DFT results

1. Ca2RhPdP2 (Pmc21, no. 26): r²SCAN mean imaginary dielectric constant ε₂ due to interband transitions at wavelengths of 800 to 2500 nm 10
2. ordered Ba1.5Ca0.5Sb (Immm, no. 71): r2SCAN+rVV10 number of electrons in occupied 5p states per Ba atom 6.0, occupied Ba 5p band centre relative to E_F -14.56 eV, number of electrons in occupied 5s states per Sb atom 1.8, occupied Sb 5s band centre relative to E_F -9.06 eV, number of electrons in occupied 5p states per Sb atom 5.0, occupied Sb 5p band centre relative to E_F -2.28 eV